Calculated properties

Calculations on amorphous HfO2 with 6.7 OH per nm², after adsorbing 1.7 HCl per nm² (1.20 nm² cell) with r2SCAN+rVV10 (remark: from a provisional projection; one patch of a glass that a learned potential made) yield an ICOHP(H-O), mean for added H bonded to 1 O of -9.19 eV and a mean H-O bond order (ICOBI) for added H bonded to 1 O of 0.76.
Calculations on the hydroxyl-covered (111) facet of bixbyite-structured In₂O₃ carrying 3.4 bridged OH groups per square nanometer, after taking up 3.4 HF per square nanometer (1.78 nm² cell) with r2SCAN+rVV10 (remark: a rebuilt layer, which a real surface needn't reach; from a provisional projection) yield an ICOHP(H-O), mean for added H bonded to 1 O of -9.08 eV and a mean H-O bond order (ICOBI) for added H bonded to 1 O of 0.75.
With r2SCAN+rVV10, we obtain for initially adsorbate-free monoclinic ZrO₂(1̄11) after uptake of 1.5 HF per nm² (1.33 nm² cell) (remark: from a provisional projection) an ICOHP(H-O), mean for added H bonded to 1 O of -9.33 eV and a mean H-O bond order (ICOBI) for added H bonded to 1 O of 0.80.
Calculations on the surface formed by adsorbing HF on bare rutile TiO₂(110) at an areal density of 1.7 nm⁻² (1.15 nm² cell) with r2SCAN+rVV10 (remark: a rebuilt layer, which a real surface needn't reach; from a provisional projection; sensitive to the slab's thickness) yield an ICOHP(H-O), mean for added H bonded to 1 O of -9.16 eV and a mean H-O bond order (ICOBI) for added H bonded to 1 O of 0.75.
With r2SCAN+rVV10, we obtain for siloxane-bridged α-quartz SiO₂(0001) with 7.0 HF/nm² adsorbed on the bare surface (1.44 nm² cell) (remark: a rebuilt layer, which a real surface needn't reach; from a provisional projection) an ICOHP(H-O), mean for added H bonded to 1 O of -9.24 eV and a mean H-O bond order (ICOBI) for added H bonded to 1 O of 0.76.
With r2SCAN+rVV10, we obtain for initially bare amorphous InGaZnO4, after adsorbing 0.9 HBr per nm² (1.16 nm² cell) (remark: from a provisional projection; one patch of a glass that a learned potential made) an ICOHP(H-O), mean for added H bonded to 1 O of -9.12 eV and a mean H-O bond order (ICOBI) for added H bonded to 1 O of 0.75.
Calculations on fluorinated wurtzite ZnO(0001), with 5.6 bridging F per nm², after adsorbing 3.7 HF per nm² (1.08 nm² cell) with r2SCAN+rVV10 (remark: a rebuilt layer, which a real surface needn't reach; from a provisional projection; the polar slab has an unscreened field) yield an ICOHP(H-O), mean for added H bonded to 1 O of -9.30 eV and a mean H-O bond order (ICOBI) for added H bonded to 1 O of 0.80.
Calculations on fluorinated α-Al₂O₃ (0001) surface with 15.3 bridging F/nm², after uptake of 1.5 HF/nm² (1.37 nm² cell) with r2SCAN+rVV10 (remark: a rebuilt layer, which a real surface needn't reach; from a provisional projection) yield an ICOHP(H-O), mean for added H bonded to 1 O of -9.21 eV and a mean H-O bond order (ICOBI) for added H bonded to 1 O of 0.77.